{"compound": "Na3Cd", "space_group": "Fm-3m", "method": "LDA", "remark": "without LO-TO splitting", "maximum zone-center phonon frequency (no LO-TO splitting) [cm^-1]": 174}